Calculated properties

We ran PBE on Sc₄AlInN₆ (space group Cm, no. 8) and found that its hole effective mass (harmonic mean over directions) is 0.461 m_0 and its energy relative to the composition-weighted average of Sc₅InN₆ and Al₅InN₆ in their C2/m forms is 40.53 meV atom⁻¹.

When rhombohedral lanthanum aluminum oxide is calculated with PBE, the hole effective mass (harmonic mean over directions) is 1.634 m_0 and the highest zone-center phonon frequency of the computed cell is 727.1 cm^-1.